First-principles data

Q: What does HSE06-D3(BJ)//r²SCAN+rVV10 give for the reaction O-SiMe2(NMe2)* + N2H4 → O-SiMe2(NHNH2)* + HNMe2 (co-reactant's ligand exchange; following O-H* + SiMe2(NMe2)2 → O-SiMe2(NMe2)* + HNMe2; the grafted Si is bonded to one O of the surface) on α-cristobalite SiO2(101) with 4.9 single Si-OH groups per nm² (A = 1.63 nm² per surface cell) (remark: not checked against measurements)?
A: The precursor-state adsorption energy before reaction (negative = bound) is -0.88 eV, the energy of reaction between isolated reactants and isolated products is 0.25 eV, the reaction energy for the lowest-energy site found, between separated reactants and separated products is -0.12 eV, the E(adsorbed products) − E(separated reactants), before desorption is -0.16 eV and the desorption energy of the gaseous product is 0.41 eV.

Q: What does ωB97M-V//r²SCAN+rVV10 with a CCSD(T) cluster correction give for the reaction Si-H* + InMe3 → Si-InMe2* + CH4 (ligand exchange on a hydrogen-ended surface) on H-terminated Si(100)-(2×1) with one H per dimer atom (A = 1.18 nm² per surface cell) (remark: not checked against measurements)?
A: The precursor-state adsorption energy before reaction (negative = bound) is -0.54 eV, the energy of reaction between isolated reactants and isolated products is -1.21 eV, the E(adsorbed products) − E(separated reactants), before desorption is -1.42 eV and the desorption energy of the gaseous product is 0.21 eV.

Task: estimate the rev-vdW-DF2//r²SCAN+rVV10 result for the etch step F2(g) → F (on its neighbour Si and a further Si) + F (on its neighbour Si), with the surface's Si-Si parted (the first reaction of F2 near the Ge-Si dimer bond of (*Si)2(*SiF)GeF) on Si0.5Ge0.5(100)-(2×1), with one F on each dimer atom (at a site where one Ge atom starts bonded to F at 1.74, Si at 2.40, Si at 2.41, Si at 2.46 Å, 1.22 nm² cell) (remark: not checked against measurements; one random arrangement of the alloy).
Answer: adsorption energy of the unreacted molecule (negative = exothermic) -0.11 eV and reaction energy from the separated reactants to the product -6.00 eV

Q: What does RPBE//r²SCAN+rVV10 give for the reaction SiH4(g) → SiH3* + H* (dissociative adsorption) at the two atoms of one dimer (bare Si and bare Si) on clean 2×1-reconstructed Si(001) surface with one P impurity just beneath the reaction site (A = 2.36 nm² per surface cell) (remark: not checked against measurements)?
A: The precursor-state adsorption energy before reaction (negative = bound) is 0.09 eV and the reaction energy relative to the separated reactants is -1.71 eV.

Task: estimate the RPBE//r²SCAN+rVV10 result for the etch step (*N)2Si(OH)2 + HCOOH(g) → (*N)Si(OCHO)(OH)2 + *NH (HCOOH breaking the Si-N back bond; once the site has reacted with 1 H2O; the site also has a dative bond to *NH2) on Si3N4(0001) (β phase) covered by NH2 at 6.0 per nm² and NH at 6.0 per nm² (surface area of 1.50 nm² per cell) (remark: not checked against measurements).
Answer: adsorption energy of the unreacted molecule (negative = exothermic) -0.27 eV and reaction energy from the separated reactants to the product -0.43 eV

Q: What does RPBE//r²SCAN+rVV10 give for the reaction GeH4(g) → GeH3* + H* (dissociative adsorption) at the two atoms of one dimer (bare Ge and bare Ge) on unpassivated, adsorbate-free Ge(001) surface, 2×1 (A = 2.56 nm² per surface cell) (remark: not checked against measurements)?
A: The precursor-state adsorption energy before reaction (negative = bound) is 0.17 eV and the reaction energy relative to the separated reactants is -0.94 eV.

Task: estimate the rev-vdW-DF2//r²SCAN+rVV10 result for the reaction SiCl2(g) + H* → SiHCl2* (insertion in a surface bond) at a surface Si atom at a step's edge on stepped H-terminated 4H-SiC(000-1) surface with bilayer-high steps (A = 2.62 nm² per surface cell) (remark: not checked against measurements).
Answer: precursor-state adsorption energy before reaction (negative = bound) -0.70 eV and reaction energy relative to the separated reactants -1.43 eV

Q: What does r²SCAN+rVV10 give for the ligand transfer F* + Si(CH3)4 → CH3* + SiF(CH3)3, which hands CH3 to a top Hf atom (originally bonded to 5 F and 1 O) on amorphous HfO2 with 6.7 F per nm² (1.19 nm² cell) (remark: not checked against measurements; one patch of a glass that a learned potential made; the surface is metastable, as it has a lower form)?
A: The adsorption energy of the unreacted molecule (negative = exothermic) is -0.67 eV, the E_rxn, isolated reactants to isolated products is 0.65 eV, the energy of the adsorbed products relative to the separated reactants, before desorption is 0.22 eV and the product desorption energy is 0.43 eV.

Q: What does RPBE//r²SCAN+rVV10 give for the reaction PH3(g) → PH2* + H* (dissociative adsorption; PH2 goes to the Ga atom and H to the As atom) at two bonded surface atoms (bare Ga and bare As) on clean (110)-oriented Al0.5Ga0.5As surface (A = 1.36 nm² per surface cell) (remark: not checked against measurements; one random arrangement of the alloy)?
A: The precursor-state adsorption energy before reaction (negative = bound) is -0.20 eV and the reaction energy relative to the separated reactants is 0.06 eV.

Task: estimate the r²SCAN+rVV10 result for the ligand transfer F* + TiCl4 → Cl* + TiFCl3, which hands Cl to a top Zn atom (originally bonded to 4 F and 1 O; already with 1 Cl in place of as many F) on fluorinated wurtzite ZnO(10-10) with 11.9 F/nm² (surface area of 1.34 nm² per cell) (remark: not checked against measurements; the surface is metastable, as it has a lower form).
Answer: adsorption energy of the unreacted molecule (negative = exothermic) -0.78 eV, E_rxn, isolated reactants to isolated products -0.65 eV, energy of the adsorbed products relative to the separated reactants, before desorption -1.56 eV and product desorption energy 0.92 eV